DFT results

According to HSE06, TiRu3 in Pm-3m (remark: doubtful: it includes the strain energy of another functional's geometry) has an enthalpy of formation of -0.23 eV/atom.
At the r2SCAN level, NaGaH$_4$ (sodium gallium hydride) in F$\bar{4}$3m (remark: doubtful) shows a conduction-band effective mass of 0.49 m₀.
According to r2SCAN, GaIn$_3$P$_3$Sb in R3m (-3% strain applied along the [1$\bar{1}$00] axis) has a strain energy per atom of 7.005 meV/atom and a uniaxial stress (+ tensile, − compressive) of -2.781 GPa.
At the LDA level, Al$_3$GaN$_3$Sb in P3m1 shows an enthalpy of formation of -1.12 eV/atom.
According to r²SCAN+rVV10, MoBr6 in R-3 has a lattice constant a of 6.327 angstrom, a unit-cell edge length c of 17.29 angstrom, a density ρ of 4.782 g/cc, a mean nearest-neighbour distance of 2.464 angstrom, a min. Mo–1NN distance of 2.464 angstrom and a largest Mo–ligand distance in the first coordination shell of 2.464 angstrom.
At the LAK level, MoNbAl6 in C2/m shows a magnetization M of 0.08 Bohr magnetons per atom.
At the evGW0@r²SCAN level, Rb$_2$TiBr$_6$ (rubidium hexabromotitanate(IV)) in I4/m shows a calculated minimum direct energy gap of 4.226 eV.
At the BEEF-vdW level, LaFBr$_2$ in P6$_3$/mmc shows a lowest zone-center optical phonon frequency (negative if imaginary) of 15.23 1/cm.
According to HSE06, AlIn$_2$P$_2$As in P3m1 (-0.5% equibiaxial strain in (0001)) has a calculated E$_{gap}$ of 1.84 eV.
At the AM05 level, Pt4Al3GaGe4 in P-43m shows an enthalpy of formation of -0.61 eV/atom.
At the SevenNet-l3i5 (machine-learned potential) level, BaPdTe2 in I-4m2 shows an enthalpy of formation of -0.98 eV/atom.
At the HSE06 level, AgAuInBS4 in I-4 (remark: doubtful: the cell and its end members may not have kept one structure) shows a mixing energy relative to Ag$_2$InBS$_4$ and Au$_2$InBS$_4$ in the I$\bar{4}$ structure of -4.043 meV/atom.
According to HSEsol, ZnNiY$_2$Si$_2$ in Pmm2 (under an applied pressure of 7.5 GPa) (remark: doubtful: the cell's symmetry or starting geometry may have kept it from a lower structure) has a mean density of states in a window of roughly ±0.2 eV centred on E$_F$ of 0.464 states/eV per atom.
According to HSE06, ZrCaGeO$_5$ in C2/c ((001) in-plane biaxial strain of +1.6%, no out-of-plane cell relaxation) has a calculated E$_{gap}$ of 5.54 eV.
At the HSE06 level, GeC in R-3m (-1.5% biaxial strain in the (0001) plane, other dimensions held) shows a calculated minimum direct energy gap of 3.063 eV.
At the HSE12s level, BaMgSe2 in R3m shows a calculated E$_{gap}$ of 2.72 eV.
At the PBEsol level, LaNaGeO$_4$ in P4/nmm shows an incompressibility of 127 GPa.
According to PET-MAD-S 1.6 (machine-learned potential), K2ScF5 in P4/mmm has a Voigt–Reuss–Hill shear modulus of 8.42 GPa, an isotropic Young's modulus in the Voigt–Reuss–Hill (VRH) scheme of 22.78 GPa, a C11 of 41.52 GPa, a C12 of 5.30 GPa, a C13 of 9.13 GPa and a C33 of 133.3 GPa.
At the MACE-MPA-0 (machine-learned potential) level, Mo$_3$TiSi$_2$C$_6$ in P3m1 (-1.5% strain applied along the [0001] axis) (remark: without LO-TO splitting) shows a highest Γ-point phonon frequency of 659 1/cm.
According to LDA, Al$_7$Nb in P2/m (remark: doubtful) has a mean density of states in a window of roughly ±0.2 eV centred on E$_F$ of 0.493 states/eV per atom.
At the LDA level, Pt$_4$Co in I4/mmm shows a mean density of states in a window of roughly ±0.4 eV centred on E$_F$ of 1.380 states/eV per atom, a spin polarisation of the electronic states near the Fermi level of -14.50 % and a highest spin moment of any atom of 1.864 μB.
At the PBEsol level, Ga$_3$In$_3$P$_5$As in P3m1 shows a lowest zone-center optical phonon frequency (negative if imaginary) of 33.09 1/cm, an average κ$_L$ at 300 K of 16.86 W m-1 K-1, a lattice thermal conductivity perpendicular to the c axis at 300 K of 19.69 W m-1 K-1 and an average lattice thermal conductivity of the isotopically pure crystal at 300 K of 17.09 W m-1 K-1.
At the rev-vdW-DF2 level, Sc$_4$YLa$_3$Sb$_4$ in I4mm (+3.6% shear deformation between [001] and [100]) shows a mean density of states in a window of roughly ±0.4 eV centred on E$_F$ of 1.185 states/eV per atom.
At the PET-OMat-S (machine-learned potential) level, Ga$_2$CuPd$_2$Y in P$\bar{3}$m1 shows an enthalpy of formation of -0.64 eV/atom.
At the PBEsol level, Ni$_3$Sb in Pm$\bar{3}$m (remark: without LO-TO splitting) shows a highest Γ-point phonon frequency of 254 1/cm.
According to HSE06, Pt$_3$ZrSc$_2$ in Immm has an enthalpy of formation of -1.33 eV/atom.
At the r2SCAN level, ZnNa$_2$KH$_5$ in Immm ((001) in-plane biaxial strain of -1.5%, no out-of-plane cell relaxation) shows a mean nearest-neighbour distance of 2.061 angstrom, a min. K–1NN distance of 2.746 angstrom and a largest K–ligand distance in the first coordination shell of 2.847 angstrom.
At the optB88-vdW level, Al$_2$Ni$_5$La in I4/mmm shows a calculated E$_{gap}$ of 0.00 eV.
According to r²SCAN+rVV10, PbMgSe2 in R3m has a volume per atom of 28.7 A^3/atom.
According to r2SCAN, ZnNb$_2$Hf$_2$ in I4/mmm has a product of resistivity and electron mean free path along the c direction of 21.03 10⁻¹⁶ Ω m².
According to mBEEF, BaNiO3 in No. 186 (-3% uniaxial strain along [11-20]) has a calculated E$_{gap}$ of 1.84 eV.
According to rev-vdW-DF2, PtCaN in P4/mmm has a mean density of states in a window of roughly ±0.2 eV centred on E$_F$ of 0.351 states/eV per atom and an average v$_F$ of 7.275 10⁵ m/s.